{"formula": "Zn6Se3Te2S", "sg": "P1", "xc": "PBEsol", "average distance between S and its 4 nearest neighbours [Å]": 2.400}